DFT results

## Cl substituting for Cu at the Σ5 (310)[001] symmetric tilt grain boundary in θ-CuAl2, 2.2 solute atoms per nm²
r2SCAN results
remark: may include another fault beside the boundary; the solute changed the boundary's structure
min. Cl-Al interatomic distance, d_min: 2.27 Å
min. Cl-Cu interatomic distance, d_min: 2.38 Å
QTAIM (Bader) atomic charge of the Cl solute: -1.02 e
grain boundary expansion relative to the clean boundary, measured along the boundary normal: 0.35 Å